Simulation summary

Compound & Space group & Method & Remark & ΔH_f [eV/atom] & experimental value \\
\hline
ZrSn3S4Te4 & C2 & r²SCAN & doubtful: it includes the strain energy of another functional's geometry & -0.53 & - \\
Sc₄Ag₂ZnAl & R3̄m, rhombohedral & LDA & doubtful: it includes the strain energy of another functional's geometry & -0.34 & - \\
Sr₄PdAg₃ & R3̄m, rhombohedral & r²SCAN & - & -0.31 & - \\
Ba₆SSe₃Te₂ & C2/m, monoclinic & PET-OMat-S+D3(BJ) (machine-learned potential) & - & -1.98 & - \\
Pb2Cd3S3Se2 & R3m & GGA-PBEsol & - & -0.46 & - \\
ScPt₅P & P4/mmm, tetragonal & HSE06 & - & -1.04 & - \\
YbCu₂ & Fd3̄m, cubic & r²SCAN & doubtful: two programs disagree under PBEsol & -0.27 & - \\
CaNi4In2Sn & R-3m & r²SCAN & doubtful: it includes the strain energy of another functional's geometry & -0.12 & - \\
TiPdGe & F-43m & OFR2 & doubtful: it includes the strain energy of another functional's geometry & -0.66 & - \\
WC (tungsten monocarbide) & P4/nmm, tetragonal & HSE06 & doubtful: it includes the strain energy of another functional's geometry & 0.31 & WC (hexagonal, P-6m2): formation enthalpy -38.1 kJ/mol (298 K, error above 10%) \\
Sr2HfPt4Ga3 & P-4m2 & HSE06 & doubtful: it includes the strain energy of another functional's geometry & -0.95 & - \\
Cd₂Zn₂SSe₃ & P3m1, trigonal & r²SCAN & - & -0.81 & - \\
CsSbF₄ (cesium tetrafluoroantimonate) & C2, monoclinic & LDA & doubtful: it relaxed to a cell whose proportions differ from the given one's by over 8% & -2.73 & - \\
Ga3PBi2 & P4/mmm & r²SCAN & - & 0.26 & - \\
Hf₄ZrSe₈Te₂ & P3m1, trigonal & PET-OMAD-S (machine-learned potential) & doubtful: it includes the strain energy of another functional's geometry & -1.22 & - \\
Ir₃Pt₄ & Imm2, orthorhombic & HSE06 & doubtful: it includes the strain energy of another functional's geometry & 0.08 & - \\
TaSn₂ & Fddd, orthorhombic & OFR2 & - & -0.03 & - \\
B2 MgLa & - & GGA-PBEsol & - & -0.10 & formation enthalpy -24.3 kJ/mol, or -0.126 eV/atom (298 K) \\
Fe5BiSe4 & Immm & GGA-PBEsol & not the ground state; doubtful: it relaxed to a cell whose proportions differ from the given one's by over 8% & 0.22 & - \\
TiTa2Se4 & C2/m & PET-OMat-S (machine-learned potential) & - & -0.87 & - \\
SnS (stannous sulfide) & Pmn2₁, orthorhombic & rev-vdW-DF2 & - & -0.56 & SnS (Pnma): formation enthalpy -23 kcal/mol \\
HgMg3S4 & R3m & GAM & - & -0.78 & - \\
Sr₂In₂Bi & Cmmm, orthorhombic & LAK & doubtful: it includes the strain energy of another functional's geometry & -0.56 & - \\
Ag₂ZnSnS₄ (AZTS) & Ama2, orthorhombic & GGA-PBEsol & - & -0.37 & - \\
Mo₃VSe₈ & P6̄m2, hexagonal & r²SCAN+rVV10 & doubtful: it includes the strain energy of another functional's geometry & -0.77 & - \\
Ru₂B₃ & P6₃/mmc, hexagonal & TPSS & doubtful: it includes the strain energy of another functional's geometry & -0.31 & - \\
TaWAs₂ & Imm2, orthorhombic & GGA-PBEsol & - & -0.28 & - \\
Hf₃Se₅Te & R3, rhombohedral & N12 & doubtful: it includes the strain energy of another functional's geometry & -1.16 & - \\
AgCuO & P2₁/m, monoclinic & r²SCAN & - & -0.36 & - \\
YTaNi₂Sn₂ & R3m, rhombohedral & MACE-MPA-0 (machine-learned potential) & - & -0.41 & - \\
Ti₃Ge & Pm3̄n, cubic & MACE-MPA-0 (machine-learned potential) & - & -0.46 & - \\
Ca3SiO & Imma & WC & doubtful: it includes the strain energy of another functional's geometry & -1.55 & - \\